Calculated properties

Formula	Space group	Functional	Result
C2LaMn2	I4/mmm	DFT-r2SCAN	net magnetic moment μ 0.6 μB/atom
Ce2InRh2	P4/mbm	DFT-r2SCAN	maximum on-site magnetic moment 0.22 Bohr magnetons; saturation magnetisation μ_0M_s 0.05 T; unsigned degree of spin polarisation at EF 22 %; min(E_non-FM) − EFM 0.0 meV per magnetic atom